{"compound": "Ga₄Ni₃Rh", "space_group": "R3", "method": "DFT (r2SCAN)", "R(450 nm) [%]": 48, "R(550 nm) [%]": 51, "R(633 nm) [%]": 51, "R(650 nm) [%]": 52}
{"compound": "CaSi₈Y₃", "space_group": "P-4m2", "method": "DFT (r2SCAN)", "R(450 nm) [%]": 52, "R(550 nm) [%]": 58, "R(633 nm) [%]": 59, "R(650 nm) [%]": 59}
{"compound": "InNiPdTi", "space_group": "F-43m", "method": "DFT (r2SCAN)", "R(450 nm) [%]": 50, "R(550 nm) [%]": 47, "R(633 nm) [%]": 51, "R(650 nm) [%]": 51}
{"compound": "N₂SY₄Zn", "space_group": "P-6m2", "method": "DFT (r2SCAN)", "R(450 nm) [%]": 26, "R(550 nm) [%]": 27, "R(633 nm) [%]": 33, "R(650 nm) [%]": 36}
{"compound": "Ga₂PdTb", "space_group": "Cmcm", "method": "DFT (r2SCAN)", "R(450 nm) [%]": 48, "R(550 nm) [%]": 52, "R(633 nm) [%]": 53, "R(650 nm) [%]": 53}
{"compound": "Pu₅Si₃", "space_group": "I4/mcm", "method": "DFT (r2SCAN)", "R(450 nm) [%]": 49, "R(550 nm) [%]": 50, "R(633 nm) [%]": 50, "R(650 nm) [%]": 50}
{"compound": "Cu₃S₄Sb", "space_group": "P-43m", "method": "DFT (r2SCAN)", "R(450 nm) [%]": 27, "R(550 nm) [%]": 26, "R(633 nm) [%]": 27, "R(650 nm) [%]": 27}
{"compound": "Ag₃Bi₂Sr", "space_group": "C2/m", "method": "r2SCAN+rVV10", "R(450 nm) [%]": 55, "R(550 nm) [%]": 54, "R(633 nm) [%]": 53, "R(650 nm) [%]": 52}
{"compound": "Cu₂Ge₂HfSc", "space_group": "P3m1", "method": "DFT (r2SCAN)", "R(450 nm) [%]": 46, "R(550 nm) [%]": 51, "R(633 nm) [%]": 55, "R(650 nm) [%]": 55}
{"compound": "FeMn₂Ti", "space_group": "F-43m", "method": "DFT (r2SCAN)", "R(450 nm) [%]": 60, "R(550 nm) [%]": 60, "R(633 nm) [%]": 60, "R(650 nm) [%]": 61}
{"compound": "Cu₂RhZn₆", "space_group": "C2/m", "method": "DFT (r2SCAN)", "R(450 nm) [%]": 63, "R(550 nm) [%]": 62, "R(633 nm) [%]": 61, "R(650 nm) [%]": 62}
{"compound": "CuNpOP", "space_group": "P4/nmm", "method": "DFT (r2SCAN)", "R(450 nm) [%]": 33, "R(550 nm) [%]": 39, "R(633 nm) [%]": 44, "R(650 nm) [%]": 45}
{"compound": "TaIrB3", "space_group": "Cmcm", "method": "DFT (r2SCAN)", "R(450 nm) [%]": 55, "R(550 nm) [%]": 50, "R(633 nm) [%]": 55, "R(650 nm) [%]": 56}
{"compound": "Co₂Sc₃", "space_group": "P-3m1", "method": "DFT (r2SCAN)", "R(450 nm) [%]": 48, "R(550 nm) [%]": 52, "R(633 nm) [%]": 52, "R(650 nm) [%]": 52}
{"compound": "Ag₅Al", "space_group": "P-62m", "method": "DFT (r2SCAN)", "R(450 nm) [%]": 79, "R(550 nm) [%]": 82, "R(633 nm) [%]": 87, "R(650 nm) [%]": 88}
{"compound": "C₂Ca₂Rh", "space_group": "P-3m1", "method": "DFT (r2SCAN)", "R(450 nm) [%]": 38, "R(550 nm) [%]": 44, "R(633 nm) [%]": 32, "R(650 nm) [%]": 30}
{"compound": "CuFe₂Ni", "space_group": "Pmmm", "method": "DFT (r2SCAN)", "R(450 nm) [%]": 55, "R(550 nm) [%]": 60, "R(633 nm) [%]": 61, "R(650 nm) [%]": 60}
{"compound": "RhRu", "space_group": "P-6m2", "method": "DFT (r2SCAN)", "R(450 nm) [%]": 72, "R(550 nm) [%]": 73, "R(633 nm) [%]": 75, "R(650 nm) [%]": 74}
{"compound": "Ga₃PtY₃", "space_group": "C2/m", "method": "DFT (r2SCAN)", "R(450 nm) [%]": 39, "R(550 nm) [%]": 46, "R(633 nm) [%]": 49, "R(650 nm) [%]": 50}
{"compound": "BiSc₂", "space_group": "P4/nmm", "method": "DFT (r2SCAN)", "R(450 nm) [%]": 39, "R(550 nm) [%]": 36, "R(633 nm) [%]": 41, "R(650 nm) [%]": 44}
{"compound": "Ga₄NiY", "space_group": "Cmcm", "method": "DFT (r2SCAN)", "R(450 nm) [%]": 60, "R(550 nm) [%]": 59, "R(633 nm) [%]": 61, "R(650 nm) [%]": 62}
{"compound": "Rh₂Sn₄Y₃", "space_group": "C2/m", "method": "DFT (r2SCAN)", "R(450 nm) [%]": 45, "R(550 nm) [%]": 47, "R(633 nm) [%]": 50, "R(650 nm) [%]": 50}
{"compound": "HoTe3", "space_group": "Cmcm", "method": "r2SCAN+rVV10", "R(450 nm) [%]": 27, "R(550 nm) [%]": 48, "R(633 nm) [%]": 65, "R(650 nm) [%]": 65}
{"compound": "BaAu4", "space_group": "C2/m", "method": "DFT (r2SCAN)", "R(450 nm) [%]": 49, "R(550 nm) [%]": 50, "R(633 nm) [%]": 49, "R(650 nm) [%]": 48}
{"compound": "BiSe₄Sr₂", "space_group": "Pbam", "method": "r2SCAN+rVV10", "R(450 nm) [%]": 29, "R(550 nm) [%]": 20, "R(633 nm) [%]": 18, "R(650 nm) [%]": 17}
{"compound": "Ga₂Pd₄Y₃", "space_group": "C2/m", "method": "DFT (r2SCAN)", "R(450 nm) [%]": 44, "R(550 nm) [%]": 54, "R(633 nm) [%]": 62, "R(650 nm) [%]": 63}
{"compound": "Mo3Al8", "space_group": "C2/m", "method": "DFT (r2SCAN)", "R(450 nm) [%]": 52, "R(550 nm) [%]": 50, "R(633 nm) [%]": 49, "R(650 nm) [%]": 49}
{"compound": "CuPd₆Y", "space_group": "P4/mmm", "method": "DFT (r2SCAN)", "R(450 nm) [%]": 56, "R(550 nm) [%]": 48, "R(633 nm) [%]": 51, "R(650 nm) [%]": 52}
{"compound": "Ag₂Sn₂Y", "space_group": "P4/nmm", "method": "DFT (r2SCAN)", "R(450 nm) [%]": 55, "R(550 nm) [%]": 62, "R(633 nm) [%]": 59, "R(650 nm) [%]": 58}
{"compound": "NiScZr₂", "space_group": "Cmcm", "method": "DFT (r2SCAN)", "R(450 nm) [%]": 56, "R(550 nm) [%]": 61, "R(633 nm) [%]": 59, "R(650 nm) [%]": 60}
{"compound": "Ce2MgNi2", "space_group": "P4/mbm", "method": "DFT (r2SCAN)", "R(450 nm) [%]": 54, "R(550 nm) [%]": 54, "R(633 nm) [%]": 56, "R(650 nm) [%]": 56}
{"compound": "RhSn₂SrZn", "space_group": "P4/nmm", "method": "DFT (r2SCAN)", "R(450 nm) [%]": 45, "R(550 nm) [%]": 59, "R(633 nm) [%]": 59, "R(650 nm) [%]": 58}